* an O vacancy near the interface of ZrO2/SiO2 on Si(001), 0.1 Å into the amorphous SiO2 from interface 1, the upper (001) face of Si against SiO2, at a site bonded to 2 Si, Fermi level at the VBM of Si, against O2 molecules: HISS (remark: one site in one model; not checked against measurements) formation energy of the defect with charge q = 0 4.82 eV
* Rh(CH₂CHCH₂)₂ adsorbed on CO-precovered Rh(111) with 5.7 CO per nm², slab area 1.57 × 10⁻¹⁴ cm² per cell: rev-vdW-DF2 (remark: this method missed its lab check on clean surfaces) reaction energy of formation from solid rhodium, gaseous CH₄ and gaseous H₂ 4.77 eV
* Zn(C₂H₅) on O/Ru(0001) at an O precoverage of 11.8 atoms/nm², slab area 1.02 × 10⁻¹⁴ cm² per cell: rev-vdW-DF2 (remark: this method missed its lab check on clean surfaces) reaction energy of formation from solid zinc, gaseous CH₄ and gaseous H₂ 0.85 eV, E_ads − E_ads(clean surface), positive if weaker 0.23 eV
* Ti(CH3)2Cp adsorbed on Al-terminated Al3Ti(110): r2SCAN+rVV10//rev-vdW-DF2 (remark: the same calculation in rev-vdW-DF2 missed its lab check; may include the slab's own magnetism) reaction energy of formation from solid titanium, gaseous CH₄ and gaseous H₂ 5.64 eV
* an O vacancy near the interface of Si2N2O on Si(001), 0.5 Å into the amorphous Si2N2O from interface 2, at a site bonded to 2 Si, Fermi level at the VBM of Si, against O2 molecules: HISS (remark: one site in one model; not checked against measurements) formation energy of the defect with charge q = 0 4.13 eV
* CH₃C(CH₂)(CH₃)N on Cl/Mo(110) at an Cl precoverage of 7.1 atoms/nm², slab area 1.12 × 10⁻¹⁴ cm² per cell: RPBE//rev-vdW-DF2 (remark: the same calculation in rev-vdW-DF2 missed its lab check on clean surfaces; the layer rearranges into a higher form than its reference, and a lower one may exist) formation energy relative to CH₄(g), NH₃(g) and H₂(g) 5.21 eV, E_ads − E_ads(clean surface), positive if weaker 2.13 eV
* chlorine substituting for oxygen in amorphous indium gallium zinc oxide (In:Ga:Zn = 1:1:2), replacing O that was bonded to Zn at 1.93, 2.01 and 2.11 Å and In at 2.08 Å, Fermi energy at the conduction band edge, with respect to ½Cl₂ and ½O₂: DD-PBE0 (remark: a learned potential made the glass; not checked against measurements; one site in one model; the ion has left its site, so it's more like an interstitial near a neutral vacancy) formation energy at charge -1 1.51 eV
* an interstitial N2 molecule in amorphous InGaZnO4, at a site beside a void where it rests at charge 0 as an N2 molecule, with N bonded to no metal, and N bonded to no metal, Fermi level at the conduction band minimum, against N2 gas: HSE06 (relaxed in HSE06) (remark: a learned potential made the glass; not checked against measurements; without dispersion; one site in one model) formation energy at charge 0 0.27 eV
* one N atom replacing one O atom in amorphous In-Ga oxide (In:Ga atomic ratio 1:5), O position with first-shell Ga at 1.83, 1.95, 1.95 Å in the undefected host, EF at the CB minimum, (1/2)N₂ and (1/2)O₂ as energy references: DD-PBE0 (remark: a learned potential made the glass; not checked against measurements, and a related check on crystals missed; one site in one model) formation energy at charge +1 6.19 eV, formation energy at charge -1 3.60 eV
* Si vacancy near the interface of pseudomorphic Si₀.₅Ge₀.₅ on Si(001), 0.7 Å into the Si from interface 1, at a site bonded to 1 Ge + 3 Si, Fermi level at the VBM of Si0.5Ge0.5, against Si: HISS (remark: one site in one model; not checked against measurements) formation energy of the defect with charge q = +2 4.90 eV, formation energy of the defect with charge q = +1 4.54 eV
* Al(N(CH₃)₂) adsorbed on Al/Rh-terminated RhAl(110): rev-vdW-DF2 (remark: this method missed its lab check) formation energy (reference phases: Al(s), CH₄(g), NH₃(g), H₂(g)) -0.05 eV
* O-vacancy defect near the interface of an amorphous Al₂O₃ film on amorphous InGaZnO₄, d = 4.3 Å from interface 1 into a-Al₂O₃, local coordination 4 × Al, EF = EV (a-InGaZnO₄), μ ref. O₂ molecule: HISS (remark: one site in one model; includes a wider rearrangement of the stack; a lower structure may be missing; not checked against measurements) formation energy of the defect with charge q = +2 -2.07 eV
* Mo(OH) adsorbed on Mo/N-terminated β-Mo2N(001): optB88-vdW//rev-vdW-DF2 (remark: the same calculation in rev-vdW-DF2 missed its lab check) reaction energy of formation from solid molybdenum, gaseous H₂O and gaseous H₂ 0.20 eV
* c-CCH₂CH₂CHCHCH₂CH₂CH/Ir(111): rev-vdW-DF2 (remark: this method missed its lab check) energy of formation from CH₄(g) and H₂(g) 6.19 eV
* one F atom replacing one O atom in amorphous In-Zn oxide (In:Zn atomic ratio 5:1), O position with first-shell In at 2.04, 2.06, 2.08 Å in the undefected host, EF at the CB minimum, (1/2)F₂ and (1/2)O₂ as energy references: HSE06 (relaxed in HSE06) (remark: a learned potential made the glass; not checked against measurements; one site in one model; a lower form of another sort isn't counted) formation energy at charge +1 -1.52 eV
* interstitial molecular N₂ in amorphous indium gallium oxide (In:Ga = 1:2), EF = E_CBM, with respect to N₂(g), site bordering a void, geometry at charge 0: N₂ molecule, both N atoms without metal bonds: HISS (remark: a learned potential made the glass; not checked against measurements; without dispersion; one site in one model) formation energy at charge 0 1.40 eV